Within PBEsol, Pb3Ti2SnO9 (space group Pm) (+2% biaxial strain in the (001) plane) (remark: doubtful) is found to have a conduction-band effective mass of 3.08 m0.
zincblende CdTe (space group F$\bar{4}$3m) was studied in MS2 (remark: doubtful: it includes the strain energy of another functional's geometry), where its total energy per atom referenced to the wurtzite (B4) structure equals -3.18 meV per atom.
Ag$_2$AlGaSe$_4$ (space group I$\bar{4}$) was studied in PBEsol, where its Debye characteristic temperature from elastic data equals 213.8 K.
WVSe$_4$ (space group P$\bar{6}$m2) (same cell size and shape as WMoSe$_4$) was studied in PBEsol, where its total magnetic moment per atom equals 0.15 Bohr magnetons per atom.
chalcopyrite LiGaTe2 (space group I-42d) was studied in PBEsol (remark: doubtful), where its conduction-band effective mass equals 0.50 m0.
ordered Ta$_{1.5}$Nb$_{0.5}$O$_5$ (space group Pmm2) was studied in r²SCAN, where its volume per atom equals 12.5 A^3/atom.
Within MACE-MPA-0 (machine-learned potential), PbTi$_2$SnO$_6$ (space group P4/mmm) is found to have a C44 of 87.92 GPa.
Ir$_2$CoAl (space group P3m1) was studied in PBE (remark: doubtful), where its total magnetic moment per atom equals 0.29 Bohr magnetons per atom.